{"formula": "Fr2PdF6", "sg": "Fm-3m", "xc": "GGA-PBEsol", "calculated minimum direct band gap [eV]": 2.350}
{"formula": "TiSiC2", "sg": "#186", "xc": "GGA-PBEsol", "calculated minimum direct band gap [eV]": 1.174}
{"formula": "Y3Co7Ru2", "sg": "#166", "xc": "MACE-MPA-0 (machine-learned potential)", "remark": "without LO-TO splitting", "highest phonon wavenumber at q = 0 (without LO–TO splitting) [cm^-1]": 242}
{"formula": "Ni5AlSe2", "sg": "I4/mmm", "case": "+0.75% biaxial strain in the (001) plane", "xc": "r2SCAN+rVV10", "atomic volume [Å³ per atom]": 14.4}